Calculated properties

- CsGaO2 (I-42d): r2SCAN+rVV10 E_f -2.05 eV per atom
- Al3MnHf2(01-12) surface (R-3m): r2SCAN surface energy 2.09 J/m²
- La5Th8PuAm (P3m1), (0001) surface: r2SCAN+rVV10 surface energy 0.89 J/m²
- CoFeB(301) surface (Fmmm): PBEsol surface energy 3.07 J/m²
- MoLaO3 (Pnma): r2SCAN calculated VBM–CBM gap 1.46 eV
- C9S(40-1) surface (C2/m): r2SCAN+rVV10 surface energy 0.18 J/m²
- ScAsF8 (P-1): r2SCAN+rVV10 calculated VBM–CBM gap 6.25 eV
- Ir2NiO5 (Cmcm): r2SCAN+U calculated minimum direct band gap 0.48 eV